With vdW-DF2, we obtain for Zr substituting for Pd in delafossite PdCoO2 [R-3m] (1 in 7) a substitution energy of -3.83 eV.

Calculations on a neutral Ga vacancy (site 5 of 5) in In2Ga5Sb7 [P1] (28-atom cell, from the pure elements) with TM (remark: doubtful: it includes the strain energy of another functional's geometry) yield an energy of formation of 2.03 eV.